Q: What does DFT (r2SCAN) give for a neutral Al-on-Au antisite in Ti3AuAl2 [P4/mmm] (24-atom cell)?
A: The mean radial displacement of the defect's first coordination shell (positive outward) is -0.005 Å and the largest displacement of a host atom is 0.010 Å.

Q: What does DFT (r2SCAN) give for neutral Nb on the Zr site (site 2 of 2) in rhombohedral Zr2Ti2NbN5 [R3m, #160] (40-atom cell)?
A: The mean radial displacement of the defect's first coordination shell (positive outward) is -0.004 Å.

Q: What does DFT (r2SCAN) give for a neutral Al vacancy in rhombohedral AlB4P3As2 [R3m, #160] (70-atom cell)?
A: The mean radial displacement of the defect's first coordination shell (positive outward) is -0.313 Å and the largest displacement of a host atom is 0.672 Å.

Task: estimate the DFT (r2SCAN) result for a neutral B vacancy in monoclinic Ca3Pt6PdB2 [C2/m, #12] (36-atom cell).
Answer: mean radial displacement of the defect's first coordination shell (positive outward) 0.008 Å and largest displacement of a host atom 0.147 Å

Q: What does DFT (r2SCAN) give for a neutral Al vacancy in LiTaCoAl [F-43m] (32-atom cell)?
A: The mean radial displacement of the defect's first coordination shell (positive outward) is -0.039 Å and the largest displacement of a host atom is 0.126 Å.

Q: What does DFT (r2SCAN) give for a neutral La vacancy in trigonal LaCuCdAs2 [P3m1, #156] (45-atom cell)?
A: The mean radial displacement of the defect's first coordination shell (positive outward) is -0.038 Å and the largest displacement of a host atom is 0.087 Å.

Task: estimate the DFT-PBEsol result for a neutral Fe vacancy (site 2 of 3) in rhombohedral Hf2ZrFe9 [R-3m, #166] (36-atom cell).
Answer: mean radial displacement of the defect's first coordination shell (positive outward) -0.075 Å and largest displacement of a host atom 0.147 Å

Task: estimate the DFT (r2SCAN) result for a neutral Ta vacancy in TaIr7 [Fm-3m] (32-atom cell).
Answer: mean radial displacement of the defect's first coordination shell (positive outward) -0.012 Å and largest displacement of a host atom 0.012 Å